crystal  space group  case  functional  true tensile stress (at 15% tensile strain) [GPa]  true tensile stress (at 17.5% tensile strain) [GPa]  true tensile stress (at 20% tensile strain) [GPa]  true tensile stress (at 22.5% tensile strain) [GPa]  true tensile stress (at 25% tensile strain) [GPa]  true tensile stress (at 27.5% tensile strain) [GPa]
Si  Fd3̄m  relaxed [100] tensile loading at a fixed hydrostatic pressure of −2 GPa, stress and strain measured from equilibrium at that pressure  RPBE  17.7  19.9  21.7  22.9  23.8  24.2